First-principles data

The band of the C-C stretch of CH3 bonded to C (one mode per cell) at the reacting site after the step Hf(NEtMe)4 → Hf(NEtMe)3* + NEtMe* on bare Si(100), with buckled dimers (p(2×2)) (1.2 nm² cell) was studied in DFT (PBEsol) (remark: the product may have lower forms), where its average interatomic distance in the bonds that stretch equals 1.517 Å.
The band of the antisymmetric N-C stretch of CH3 bonded to N (mixed with the skeletal bend at Si bonded to C, two N and O; rock of CH3 bonded to N; one mode per cell) at the reacting site after the step O-H* + SiMe2(NMe2)2 → O-SiMe(NMe2)2* + CH4 on amorphous SiO2 with 4.1 OH per nm² (1.5 nm² cell) was studied in rev-vdW-DF2 (remark: one small patch, and a learned potential made the glass; the product may have lower forms), where its average interatomic distance in the bonds that stretch equals 1.457 Å.
The band of the symmetric N-H stretch of weakly hydrogen-bonded NH2 bonded to Si (3 modes per cell) at the reacting site before the step N-H* + Si(nPr)Cl3 → N-Si(nPr)Cl2* + HCl on β-Si3N4(0001) functionalized with NH2 at 6.0/nm² and NH at 6.0/nm² (1.5 nm² supercell) was studied in r2SCAN+rVV10, where its average interatomic distance in the bonds that stretch equals 1.011 Å, its longitudinal interatomic force constant (Cartesian IFC) of the bond equals 41.8 eV/Å² and its H···N H-bond distance equals 2.24 Å.